Within scalar-relativistic ωB97M-V, a pair of neutral Zr and Pb atoms in vacuum (lowest state found, head-on (180° c.m. scattering), c.m. energies) (remark: not checked against measurements; lacks spin-orbit coupling, which matters here) is found to have a closest-approach distance at 1 eV of 2.173 Å, a closest-approach distance at 3 eV of 2.050 Å, a closest-approach distance at 10 eV of 1.831 Å, a closest-approach distance at 30 eV of 1.571 Å and a closest-approach distance at 100 eV of 1.260 Å.
An ordered monolayer of the sulfonic acid C12H26O3S (R-SO3H → RSO3* + ½ H2, R = dodecyl) on bare Co(0001) (3.81 molecules per nm², 1 per cell) was studied in rev-vdW-DF2 (remark: not checked against measurements; uncertain by about 0.2 μB), where its coating-induced spin moment change of the ferromagnetic slab equals 0.1 μB per molecule.
Within r²SCAN+rVV10, Mo(CO)6 adsorbed on a full inhibitor layer of trimethoxy(propyl)silane (bound by Si(nPr)(OMe)3 + H* → SiC5H13O2* + CH4O; 2.8 per nm²), less one molecule per cell, on amorphous SiO2 surface bearing 4.1 OH groups per nm² (slab cell with a surface area of 1.45 nm²) (remark: one patch of a glass that a learned potential made; the slab has a lower form) is found to have a nearest-neighbour distance from the molecule's C to surface O of 2.87 Å, a height of the precursor Mo atom above the topmost heavy atom of the undisturbed layer of -0.8 Å and a Q_Bader(adsorbate) of -0.04 e.
gaseous Mo(CO)2 (name: dicarbonylmolybdenum) was studied in ωB97M-V//ωB97X-D3(BJ) (remark: not checked against measurements; a ground state's spin is unsure), where its electron affinity at the fixed neutral geometry equals 0.98 eV.
C on N's site next to interstitial H in beta-Si3N4 (space group P63/m) (charge 0, on the N site with 3 Si at 1.73 to 1.74 Å) was studied in r2SCAN, where its N Bader charge (mean of 3 atoms, 3.3 Å from defect centre) equals -2.31 e, its Bader charge of one N atom 3.5 Å from the defect center equals -2.31 e and its N Bader charge (mean of 2 atoms, 3.9 Å from defect centre) equals -2.31 e.
Substitutional Ag on the Ni site at the 1/2⟨110⟩ edge dislocation in cubic nickel (space group Fm-3m, No. 225) (b = 1/2⟨110⟩, line direction ⟨112⟩, slip plane (111), defect spacing of 8.7 Å along the line) was studied in RPBE, where its dNN(Ag) at the dislocation core equals 2.54 Å, its q_Löwdin(Ag) at the dislocation core equals 0.30 e, its Hirshfeld magnetic moment of Ag at the dislocation core equals 0.02 μ_B, its lowest-energy site to core center distance equals 3.0 Å and its excess Voronoi cell volume at its preferred segregation site in the solute-free core equals 6.3 %.
Within detailed balance with unit sticking on rev-vdW-DF2, Hhfac adsorbed on Ir(211) (Hhfac: hexafluoroacetylacetone (enol)) (remark: this method missed its lab check on binding energies) is found to have a log10 of the desorption rate constant in s⁻¹ at 200 °C of -6.1, a log10 of the desorption rate constant in s⁻¹ at 300 °C of -1.8 and a log10 of the desorption rate constant in s⁻¹ at 400 °C of 1.3.
parallel bilayer MoSe2 on the sliding pathway with initial state AbA BcB and final state AbA CaC (P = 8 GPa along the layer normal, ABC notation starting at the bottom, uppercase for anion sites) was studied in HSE06-D3(BJ) on r²SCAN+rVV10 geometries (remark: not checked against measurements), where its change in the electrostatic potential jump, upper minus lower vacuum equals 253.0 mV and its out-of-plane 2D switchable polarisation (magnitude of ΔPz/2) equals 1.120 pC/m.
polar orthorhombic (Pca21) Hf0.5Zr0.5O2 with Ge on 3.12% of the cation sites and uncompensated vacancies on 1.56% of the O sites (stress-free, one quasi-random Zr16Hf15GeO63 cell) was studied in r2SCAN (remark: not checked against measurements), where its unit-cell dimension a equals 5.275 Å, its b-axis length equals 5.045 Å and its lattice constant c equals 5.091 Å.
a substrate-free film of 10 cation layers cut parallel to (0001) from a wurtzite-type GaN crystal (P63mc) (2×2 slab, positive and negative faces covered with OH⁻ and H⁺, respectively, at 3 per 35 Å² each) was studied in r²SCAN on r²SCAN+rVV10 geometries (remark: not checked against measurements), where its γ_surf (mean of both faces, relative to the crystal and free H2O at 0 K) equals 0.2 J m⁻², its E_rel (refs. bulk P63mc WZ and free H2O, 0 K) equals 22.1 meV per cation and its E_ads per charge pair put on the faces of the bare film by taking up H2O (negative if favourable) equals -4.613 eV.
Within CCSD(T)//ωB97X-D3(BJ), the gas-phase dissociative electron attachment e⁻ + SiH3(OH) → SiH2(OH)⁻ + H (remark: not checked against measurements) is found to have a minimum energy thermochemically required for the reaction at 0 K of 2.78 eV.
the gas-phase reaction TaF3Cl2 → TaF2Cl2 + F was studied in a collision-limit estimate on ωB97M-V//PBE0-D3(BJ) (remark: not checked against measurements), where its log10(k∞,max/s⁻¹) at 200 °C equals -42.4, its log10(k∞,max/s⁻¹) at 300 °C equals -32.0 and its log10(k∞,max/s⁻¹) at 400 °C equals -24.6.
Within transition-state theory on ωB97M(2)//PBE0-D3(BJ), the gas-phase reaction Nb(OiPr)5 + NH3 → Nb(NH2)(OiPr)4 + iPrOH (remark: not checked against measurements; the saddle lies below the separated products; the barrier from the reactants' complex may be much higher) is found to have a log10 k_eff (s⁻¹) per molecule at 100 Pa co-reactant pressure and 200 °C of -1.1, a log10 k_eff (s⁻¹) per molecule at 100 Pa co-reactant pressure and 300 °C of -0.7 and a log10 k_eff (s⁻¹) per molecule at 100 Pa co-reactant pressure and 400 °C of -0.4.
the gas-phase reaction Al(CH3CH(CH3)O)I2 → AlI2 + CH3CH(CH3)O was studied in r²SCAN-D4//PBE0-D3(BJ) (remark: not checked against measurements), where its reaction enthalpy at 298 K equals 431.9 kJ mol⁻¹.
Within PBE0-D3(BJ), gaseous B(SiMe3)Cl2 is found to have a d_B-Si (central atom-ligand bond) of 2.026 Å, a d_B-Cl (central atom-ligand bond) of 1.751 Å, an intrinsic atomic orbital charge on the central B of -0.07 e and a q_Bader(B), central atom of 0.77 e.
Within r²SCAN+rVV10, substitutional Nb on the In site in cubic indium arsenide (space group F-43m, No. 216) is found to have a net atomic charge of Nb from Bader analysis, defect charge state +2 of 1.47 e, a net atomic charge of Nb from Bader analysis, defect charge state +1 of 1.38 e and a net atomic charge of Nb from Bader analysis, defect charge state 0 of 1.24 e.